Relaxed structures from a DFT study of the ligand transfer F* + TiCl4 → Cl* + TiFCl3, which hands Cl to a top Cd atom (originally bonded to 7 F) on CdF2(111)

They can include metastable forms and reference structures, such as a clean host or a free molecule. Learned potentials proposed many of the starting structures, and made any amorphous part.

A slab (Cd36Cl4F72Ti), relaxed in r2SCAN+rVV10 with the first 24 atoms held:
113
Lattice="13.1402 0 0 6.5701 11.3798 0 0 0 27.5" pbc="T T F"
F 0 -0.001 6.001
F 6.57 0 6.001
F 3.285 1.897 6.001
F 9.856 1.896 6
F 6.569 3.794 6.001
F 13.14 3.795 6.001
F 3.284 5.689 6.001
F 9.854 5.689 6.001
F 6.571 7.588 6.001
F 13.14 7.586 6.001
F 9.855 9.484 6
F 16.425 9.484 6.001
Cd 2.191 0 6.79
Cd 8.761 0 6.79
Cd 5.476 1.897 6.79
Cd 12.045 1.897 6.79
Cd 2.19 3.793 6.79
Cd 8.761 3.793 6.791
Cd 5.476 5.689 6.791
Cd 12.046 5.69 6.79
Cd 8.76 7.586 6.79
Cd 15.331 7.586 6.79
Cd 5.476 9.483 6.79
Cd 12.046 9.483 6.789
F 14.244 9.473 7.542
F 4.392 -0.001 7.56
F 10.961 0.003 7.573
F 7.661 1.883 7.561
F 14.236 1.902 7.559
F 4.395 3.768 7.583
F 10.963 3.818 7.567
F 7.66 5.69 7.56
F 14.236 5.705 7.576
F 10.94 7.58 7.568
F 17.51 7.594 7.574
F 7.637 9.484 7.567
F 12.048 1.925 9.114
F 8.749 3.754 9.092
F 15.332 3.84 9.107
F 5.434 5.716 9.109
F 8.727 7.595 9.114
F 15.335 7.591 9.139
F 12.074 9.477 9.092
F 8.794 11.373 9.092
F 15.331 11.356 9.1
F 5.523 1.818 9.155
F 12.1 5.749 9.154
F 18.529 9.462 9.161
Cd 14.244 9.481 9.837
Cd 1.112 1.911 9.864
Cd 7.66 1.869 9.915
Cd 4.375 3.805 9.895
Cd 10.954 3.795 9.868
Cd 7.641 5.68 9.867
Cd 10.949 7.581 9.88
Cd 7.659 9.481 9.862
Cd 10.981 11.372 9.91
Cd 17.521 11.375 9.896
Cd 14.255 5.719 9.957
Cd 17.48 7.592 9.976
F 3.285 1.934 10.614
F 9.834 1.851 10.641
F 6.539 3.815 10.617
F 9.832 5.648 10.577
F 9.918 9.479 10.621
F 6.606 11.377 10.58
F 13.172 3.837 10.693
F 16.418 5.71 10.748
F 6.506 7.578 10.702
F 13.203 7.71 10.803
F 16.28 9.493 10.849
F 13.245 11.207 10.851
F 10.929 3.743 12.133
F 10.826 7.442 12.148
F 7.749 9.474 12.107
F 11.123 0.034 12.172
F 4.36 0.114 12.18
F 1.104 1.871 12.156
F 7.577 1.978 12.182
F 4.376 3.804 12.212
F 7.681 5.667 12.167
F 14.262 5.754 12.337
F 17.43 7.597 12.381
Cd 9.874 1.912 12.947
Cd 9.84 9.474 12.931
Cd 0.114 0.021 12.966
Cd 3.282 1.903 12.993
Cd 13.14 3.746 13.014
Cd 6.563 3.801 12.999
Cd 9.788 5.607 12.978
Cd 6.621 7.556 13.011
Cd 3.335 5.6 13.121
Cd 12.888 7.388 13.06
Cd 16.722 9.616 13.136
Cd 6.507 0.104 13.164
F 8.765 0.018 13.307
F 12.038 9.458 13.254
F 14.69 8.681 13.687
F 5.777 9.497 13.742
F 12.057 1.905 13.77
F 5.425 1.984 13.847
F 2.149 3.673 13.757
F 8.767 3.753 13.781
F 11.913 5.494 13.78
F 5.583 5.668 13.773
F 8.76 7.579 13.77
F 8.799 11.352 13.773
F 12.986 7.732 15.319
Cl 15.698 6.492 15.377
Ti 14.532 8.628 15.74
Cl 16.622 9.696 15.729
Cl 13.421 10.693 15.693
Cl 14.458 8.34 17.903

A slab (Cd36Cl4F72Ti), relaxed in r2SCAN+rVV10 with the first 24 atoms held:
113
Lattice="13.1402 0 0 6.5701 11.3798 0 0 0 27.5" pbc="T T F"
F 0 -0.001 6.001
F 6.57 0 6.001
F 3.285 1.897 6.001
F 9.856 1.896 6
F 6.569 3.794 6.001
F 13.14 3.795 6.001
F 3.284 5.689 6.001
F 9.854 5.689 6.001
F 6.571 7.588 6.001
F 13.14 7.586 6.001
F 9.855 9.484 6
F 16.425 9.484 6.001
Cd 2.191 0 6.79
Cd 8.761 0 6.79
Cd 5.476 1.897 6.79
Cd 12.045 1.897 6.79
Cd 2.19 3.793 6.79
Cd 8.761 3.793 6.791
Cd 5.476 5.689 6.791
Cd 12.046 5.69 6.79
Cd 8.76 7.586 6.79
Cd 15.331 7.586 6.79
Cd 5.476 9.483 6.79
Cd 12.046 9.483 6.789
F 4.384 0.005 7.559
F 1.098 1.895 7.559
F 7.668 1.895 7.562
F 4.392 3.807 7.576
F 10.947 3.796 7.562
F 7.649 5.691 7.582
F 14.215 5.689 7.572
F 4.388 7.578 7.569
F 10.947 7.581 7.562
F 7.675 9.494 7.575
F 14.237 9.476 7.559
F 17.526 11.372 7.557
F 2.221 0.037 9.128
F 5.475 1.912 9.114
F 12.042 1.906 9.101
F 2.215 3.794 9.101
F 8.752 3.814 9.119
F 11.978 5.687 9.141
F 8.756 7.567 9.119
F 15.35 7.568 9.108
F 5.484 9.465 9.115
F 12.031 9.469 9.101
F 15.342 11.363 9.102
F 5.479 5.697 9.158
Cd 4.39 0.007 9.88
Cd 1.108 1.914 9.881
Cd 7.672 1.879 9.868
Cd 4.402 3.813 9.925
Cd 10.931 3.799 9.897
Cd 14.222 5.684 9.873
Cd 4.389 7.581 9.907
Cd 10.926 7.575 9.903
Cd 7.675 9.496 9.884
Cd 14.234 9.465 9.871
Cd 17.532 11.376 9.866
Cd 7.635 5.693 9.961
F 13.15 0.02 10.627
F 9.852 1.9 10.634
F 13.164 3.795 10.626
F 13.148 7.574 10.628
F 13.134 11.354 10.62
F 3.335 1.972 10.723
F 6.593 3.768 10.696
F 16.407 5.664 10.689
F 6.606 7.606 10.713
F 9.847 9.477 10.651
F 16.431 9.466 10.665
F 9.728 5.684 10.799
F 10.964 0.006 12.157
F 7.675 1.767 12.174
F 1.111 1.907 12.192
F 11.026 3.794 12.174
F 14.192 5.686 12.194
F 4.394 7.544 12.217
F 10.996 7.575 12.191
F 14.224 9.466 12.181
F 7.669 9.581 12.204
F 10.95 11.369 12.174
F 4.484 3.937 12.382
F 7.353 5.682 12.495
Cd 9.909 1.833 12.95
Cd 13.159 0.051 12.982
Cd 3.301 1.912 13.016
Cd 6.648 3.597 13.02
Cd 13.133 3.787 12.984
Cd 16.304 5.706 13
Cd 13.114 7.583 12.984
Cd 6.578 7.759 13.043
Cd 9.88 9.515 12.973
Cd 16.418 9.473 12.982
Cd 13.145 11.316 12.976
Cd 9.869 5.67 13.095
F 8.863 3.676 13.572
F 8.808 7.633 13.587
F 18.575 9.587 13.741
F 2.223 0.039 13.785
F 5.459 1.794 13.764
F 12.067 1.885 13.781
F 15.302 3.778 13.764
F 12.067 5.682 13.804
F 15.271 7.61 13.752
F 12.042 9.484 13.784
F 15.357 11.328 13.77
Cl 5.013 6.327 14.845
F 6.802 4.239 15.239
Cl 9.318 5.558 15.953
Ti 7.091 5.823 16.117
Cl 7.228 8.068 16.154
Cl 6.542 5.327 18.145

A slab (Cd36Cl4F72Ti), relaxed in r2SCAN+rVV10 with the first 24 atoms held:
113
Lattice="13.1402 0 0 6.5701 11.3798 0 0 0 27.5" pbc="T T F"
F 0 -0.001 6.001
F 6.57 0 6.001
F 3.285 1.897 6.001
F 9.856 1.896 6
F 6.569 3.794 6.001
F 13.14 3.795 6.001
F 3.284 5.689 6.001
F 9.854 5.689 6.001
F 6.571 7.588 6.001
F 13.14 7.586 6.001
F 9.855 9.484 6
F 16.425 9.484 6.001
Cd 2.191 0 6.79
Cd 8.761 0 6.79
Cd 5.476 1.897 6.79
Cd 12.045 1.897 6.79
Cd 2.19 3.793 6.79
Cd 8.761 3.793 6.791
Cd 5.476 5.689 6.791
Cd 12.046 5.69 6.79
Cd 8.76 7.586 6.79
Cd 15.331 7.586 6.79
Cd 5.476 9.483 6.79
Cd 12.046 9.483 6.789
F 10.955 0.004 7.56
F 1.099 1.89 7.566
F 7.669 1.899 7.56
F 4.379 3.798 7.566
F 10.955 3.803 7.572
F 7.651 5.689 7.574
F 14.221 5.689 7.577
F 4.379 7.581 7.563
F 10.955 7.576 7.575
F 7.67 9.482 7.561
F 14.239 9.488 7.563
F 10.954 11.377 7.558
F 8.777 0.013 9.113
F 5.474 1.902 9.103
F 12.044 1.92 9.113
F 8.777 3.805 9.114
F 15.322 3.804 9.113
F 5.446 5.691 9.137
F 8.772 7.574 9.114
F 15.322 7.575 9.112
F 5.473 9.476 9.102
F 12.045 9.464 9.111
F 8.779 11.366 9.117
F 12.035 5.687 9.153
Cd 10.957 0.005 9.874
Cd 1.099 1.897 9.881
Cd 7.673 1.901 9.873
Cd 4.374 3.798 9.892
Cd 10.956 3.807 9.929
Cd 7.655 5.69 9.898
Cd 14.212 5.688 9.923
Cd 10.955 7.569 9.927
Cd 17.511 7.583 9.892
Cd 7.672 9.479 9.872
Cd 14.24 9.486 9.875
Cd 10.959 11.374 9.873
F 13.138 0.008 10.624
F 3.285 1.91 10.649
F 16.425 9.47 10.647
F 13.142 11.376 10.629
F 9.872 1.929 10.681
F 6.59 3.783 10.65
F 13.157 3.783 10.707
F 9.824 5.691 10.723
F 16.356 5.691 10.712
F 6.582 7.597 10.655
F 13.154 7.598 10.692
F 9.876 9.443 10.681
F 4.381 0.011 12.164
F 1.11 1.849 12.203
F 7.661 1.861 12.18
F 4.429 3.818 12.189
F 7.582 5.689 12.233
F 4.409 7.566 12.197
F 7.655 9.529 12.171
F 14.256 9.532 12.195
F 17.515 11.362 12.166
F 10.997 3.855 12.293
F 14.117 5.693 12.335
F 11.004 7.514 12.301
Cd 6.582 0.012 12.978
Cd 3.316 1.877 12.971
Cd 9.866 1.878 12.986
Cd 6.576 3.722 12.994
Cd 13.178 3.687 13.045
Cd 9.731 5.688 13.044
Cd 16.357 5.693 13.009
Cd 6.57 7.661 12.99
Cd 13.182 7.7 13.025
Cd 9.867 9.505 12.983
Cd 16.448 9.499 12.98
Cd 6.577 11.367 12.973
F 12.023 1.809 13.747
F 2.258 3.743 13.701
F 8.734 3.716 13.727
F 15.368 7.636 13.734
F 8.726 7.679 13.702
F 12.03 9.56 13.747
F 8.781 0.009 13.778
F 5.474 1.856 13.775
F 18.611 9.521 13.776
F 8.786 11.37 13.776
F 11.992 5.669 13.979
Cl 5.45 5.694 14.429
F 12.981 7.374 15.449
Cl 13.192 3.91 15.872
Cl 9.878 5.802 15.885
Ti 12.119 5.879 15.948
Cl 12.31 6.199 18.113

A slab (Cd36Cl4F72Ti), relaxed in r2SCAN+rVV10 with the first 24 atoms held:
113
Lattice="13.1402 0 0 6.5701 11.3798 0 0 0 27.5" pbc="T T F"
F 0 -0.001 6.001
F 6.57 0 6.001
F 3.285 1.897 6.001
F 9.856 1.896 6
F 6.569 3.794 6.001
F 13.14 3.795 6.001
F 3.284 5.689 6.001
F 9.854 5.689 6.001
F 6.571 7.588 6.001
F 13.14 7.586 6.001
F 9.855 9.484 6
F 16.425 9.484 6.001
Cd 2.191 0 6.79
Cd 8.761 0 6.79
Cd 5.476 1.897 6.79
Cd 12.045 1.897 6.79
Cd 2.19 3.793 6.79
Cd 8.761 3.793 6.791
Cd 5.476 5.689 6.791
Cd 12.046 5.69 6.79
Cd 8.76 7.586 6.79
Cd 15.331 7.586 6.79
Cd 5.476 9.483 6.79
Cd 12.046 9.483 6.789
F 10.953 0.002 7.559
F 1.103 1.909 7.573
F 7.663 1.894 7.56
F 4.371 3.797 7.581
F 10.94 3.792 7.568
F 7.656 5.69 7.566
F 14.237 5.679 7.574
F 4.391 7.592 7.573
F 10.951 7.581 7.558
F 7.669 9.488 7.56
F 14.238 9.478 7.557
F 10.955 11.376 7.567
F 2.191 0.027 9.113
F 5.461 1.909 9.116
F 12.068 1.902 9.109
F 8.725 3.796 9.119
F 5.461 5.676 9.131
F 12.049 5.679 9.115
F 8.756 7.585 9.105
F 15.335 7.564 9.109
F 5.495 9.51 9.121
F 12.055 9.465 9.11
F 15.335 11.371 9.105
F 2.194 3.794 9.151
Cd 4.383 0.001 9.886
Cd 10.962 0.006 9.875
Cd 1.112 1.92 9.934
Cd 7.659 1.891 9.872
Cd 4.362 3.791 9.945
Cd 10.943 3.792 9.881
Cd 7.647 5.69 9.892
Cd 14.235 5.675 9.915
Cd 4.389 7.585 9.892
Cd 10.947 7.581 9.872
Cd 7.674 9.498 9.876
Cd 14.243 9.47 9.872
F 9.869 1.899 10.624
F 9.842 5.686 10.647
F 9.853 9.497 10.632
F 16.433 9.457 10.642
F 13.137 11.377 10.635
F 0.039 0.057 10.7
F 3.297 1.885 10.726
F 6.523 3.778 10.715
F 13.124 3.787 10.705
F 16.42 5.703 10.714
F 6.57 7.595 10.655
F 13.157 7.554 10.67
F 7.716 1.869 12.164
F 10.907 3.795 12.201
F 7.641 5.695 12.199
F 4.422 7.592 12.23
F 10.933 7.609 12.158
F 7.669 9.48 12.175
F 14.239 9.488 12.167
F 10.974 11.339 12.213
F 17.508 11.353 12.155
F 4.281 3.806 12.337
F 14.238 5.634 12.282
F 1.165 2.012 12.35
Cd 0.012 0.013 12.992
Cd 9.843 1.868 12.964
Cd 6.616 3.729 13.01
Cd 13.014 3.802 13.045
Cd 9.815 5.701 12.973
Cd 16.398 5.788 13.04
Cd 13.122 7.595 12.978
Cd 6.62 7.659 13.001
Cd 9.873 9.465 12.974
Cd 16.442 9.498 12.977
Cd 13.179 11.333 12.969
Cd 3.354 1.809 13.074
F 5.601 1.828 13.708
F 11.979 1.818 13.71
F 11.965 5.765 13.723
F 15.298 7.659 13.733
F 8.742 11.296 13.74
F 8.776 3.774 13.768
F 8.791 7.601 13.771
F 12.064 9.456 13.776
F 18.628 9.534 13.771
F 15.344 11.357 13.774
F 15.267 3.93 14.045
Cl 5.553 5.697 14.409
Cl 3.377 2.105 15.795
F 15.863 5.61 15.786
Cl 13.028 3.743 15.865
Ti 15.246 3.975 16.043
Cl 15.356 3.964 18.237
